Computed values

When a vacuum-separated ZrO$_2$ (111) slab containing 5 cation planes and constructed from the non-centrosymmetric orthorhombic structure (space group Pca2_1) (polar axis along c, 1 HCl adsorbed on each surface per 46 Å² cell) is calculated with r2SCAN+rVV10 (remark: not checked against measurements; it may have no barrier to the lower form; sensitive to the arrangement of H; only metastable; the k-mesh can miss a band edge), the ionization potential E$_{vac}$ − E$_{VBM}$ at the positively polarized surface is 5.30 eV, the ionisation energy I of the surface with negative bound charge is 7.81 eV, the electron affinity χ of the positively poled surface is 2.60 eV, the P− surface electron affinity is 5.11 eV and the calculated band-gap energy (counting any surface states) is 2.70 eV.
We ran r2SCAN+rVV10 on a vacuum-separated HfO$_2$ (111) slab containing 5 cation planes and constructed from the non-centrosymmetric orthorhombic structure (space group Pca2_1) (c as the polar axis, unpassivated) (remark: not checked against measurements; the k-mesh can miss a band edge) and found that its ionization potential E$_{vac}$ − E$_{VBM}$ at the positively polarized surface is 5.02 eV, its ionisation energy I of the surface with negative bound charge is 7.25 eV, its electron affinity χ of the positively poled surface is 2.20 eV, its P− surface electron affinity is 4.43 eV and its calculated band-gap energy (counting any surface states) is 2.82 eV.
When a slab model of the monoclinic Hf$_{0.5}$Zr$_{0.5}$O$_2$ (010) surface (P21/c, free-standing, 6 cation layers) (clean surfaces, Hf and Zr occupying alternate lattice planes) is calculated with HSE06 on r2SCAN+rVV10 geometries (remark: not checked against measurements; the k-mesh can miss a band edge), the mean ionization potential (IP) of the top and bottom surfaces is 9.01 eV, the depth of the conduction band minimum below the vacuum level, averaged over both faces is 3.77 eV and the calculated band-gap energy (counting any surface states) is 5.24 eV.